First-principles data

| Formula | Space group | System | Method | Remark | Result |
|---|---|---|---|---|---|
| Cd<sub>3</sub>Hg<sub>3</sub>S<sub>5</sub>Te | Cm | neutral Te antisite on the S site (Te<sub>S</sub>) (site 3 of 3), relative to the pure elements, supercell of 36 atoms | LDA | doubtful: it includes the strain energy of another functional's geometry | formation energy 0.45 eV |
| Pt<sub>4</sub>Ni<sub>5</sub> | - | (100)-cut slab, roughly 8 Å in thickness, a {110} face of the cubic parent, outermost nickel substituted with cobalt | r2SCAN | - | electron work function 4.79 eV |
| indium(I) selenide (In<sub>2</sub>Se) | P-3m1 | (10-10) face, 10.5 Å thick film | PBEsol | - | electron work function 3.79 eV |
| LiNbO3-type zinc metagermanate | R3c | - | r2SCAN | - | E<sub>form</sub> -1.73 eV atom⁻¹ |
| YCr2O6 | P-31m | - | PBEsol | - | net magnetic moment μ 0.33 μB/atom |
| calcium hexafluorotitanate (CaTiF<sub>6</sub>) | C2/m | (0 1 0) face, 11.6 Å thick film | r2SCAN | - | calculated minimum vertical band gap 4.332 eV |
| CoNi<sub>2</sub>Al<sub>2</sub> | I4/mmm | (0 0 1) face, 21.5 Å thick film | r2SCAN | - | electron work function 4.75 eV |
| Si<sub>5</sub>CGe<sub>4</sub> | Cm | - | r2SCAN | - | calculated energy gap 0.00 eV |